Computed values

crystal, case, theory, remark, isotropic hyperfine interaction with the indium-115 nucleus [MHz], ¹¹⁵In HFCC (smallest-magnitude principal component) [MHz], middle eigenvalue of the In-115 hyperfine matrix (ordered by magnitude) [MHz], largest-magnitude eigenvalue of the In-115 hyperfine matrix [MHz]
amorphous InGaZnO4 of low density (5.24 g/cm³), "In atom (neighbours O at 2.12, 2.12, 2.15, 2.16 and 2.23 Å; nearest metal Zn at 3.19 Å; 3.91 Å from the defect) at an O vacancy with one H 3.8 Å away (charge 0; as H on metal; the missing O was bonded to 1 In and 2 Zn; the metals nearest to the vacant site are Zn at 1.8 Å, In at 1.9 Å, Zn at 2.1 Å, Zn at 2.5 Å and Zn at 3.2 Å)", r2SCAN meta-GGA, not checked against measurements; a learned potential made the glass; this method's Ga and In couplings were 30 to 70% too small in two measured radicals; the isotropic part lacks core polarization; this form is never the stable one in HSE06, 74.3, 72.3, 72.5, 77.9